{"compound": "intermediate of the gas-phase ligand exchange MoO2Br2 + Al(N(CH3)2)3 → MoO2(N(CH3)2)Br + Al(N(CH3)2)2Br", "system": "singlet, with both the old and the new bonds", "method": "ωB97X-D3(BJ)", "Al–Br distance (bond formed in the reaction) [Å]": 2.40, "Mayer bond index of the Al-Br bond that the reaction creates": 0.66}
{"compound": "reaction intermediate of NbBr₅ + AlCl₃ → NbBr₄Cl + AlBrCl₂ (ligand exchange, gas phase)", "system": "singlet, with both the old and the new bonds", "method": "ωB97X-D3(BJ)", "Al–Br distance (bond formed in the reaction) [Å]": 2.37, "Mayer bond index of the Al-Br bond that the reaction creates": 0.71}
{"compound": "gaseous AlBrI⁻", "system": "singlet, anion of: bromoiodoaluminium", "method": "ωB97X-D3(BJ)", "Al–Br distance [Å]": 2.441, "Al–I distance [Å]": 2.690, "angle Br-Al-I [deg]": 98}
{"compound": "an intermediate of the gas-phase ligand exchange NbBr5 + AlH3 → NbHBr4 + AlH2Br", "system": "singlet, with both the old and the new bonds", "method": "ωB97X-D3(BJ)", "Al–Br distance (bond formed in the reaction) [Å]": 2.38, "Mayer bond index of the Al-Br bond that the reaction creates": 0.69}